* Ga2PAs [P3m1], (11-20) surface, 5.9 Å film: HSE06@PBE EA 4.31 eV